r2SCAN+rVV10 gives TiSbS₄ (C2/m) an average QTAIM atomic volume of Ti of 9.0 Å^3, an average QTAIM atomic volume of Sb of 16.1 Å^3 and an average QTAIM atomic volume of S of 26.3 Å^3.
r²SCAN gives Mn₂TiTe₄ (C2/m) an average QTAIM atomic volume of Mn of 13.6 Å^3, an average QTAIM atomic volume of Ti of 11.8 Å^3 and an average QTAIM atomic volume of Te of 35.9 Å^3.
r2SCAN+rVV10 gives NaInTe₂ (I4/mcm) an average QTAIM atomic volume of Na of 11.2 Å^3, an average QTAIM atomic volume of In of 21.7 Å^3 and an average QTAIM atomic volume of Te of 45.2 Å^3.
r²SCAN predicts that Ni5Pt2GaSi2 (P4/mbm) has an average QTAIM atomic volume of Ni of 10.9 Å^3, an average QTAIM atomic volume of Pt of 18.4 Å^3, an average QTAIM atomic volume of Ga of 11.9 Å^3 and an average QTAIM atomic volume of Si of 8.9 Å^3.